DFT results

MgAu6Sb (space group P4/mmm) was studied in r²SCAN+rVV10, where its energy above competing phases equals 55 meV/atom and its states at Fermi level equals 0.26 per eV per atom.
Within HSE06, KNi2NbO6 (space group P312) is found to have a calculated band gap of 2.76 eV.